{"formula": "monoclinic HfO2", "sg": "P21/c", "case": "Ca on Hf's site next to S on O's site, charge -1, spin 1/2, on the O site with 3 Hf at a mean 2.08 Å, about C1 symmetry, nucleus: Hf with 7 O at 2.05 to 2.25 Å and 1 S at 2.75 Å, 2.75 Å from the atom with the most spin", "xc": "r2SCAN on HSE06 geometries", "remark": "this charge is never the stable one; the isotropic part lacks core polarization", "Hf-177 isotropic HFCC [MHz]": -11.0, "¹⁷⁷Hf dipolar HFC A_dip (A∥ = A_iso + 2A_dip) [MHz]": 0.30}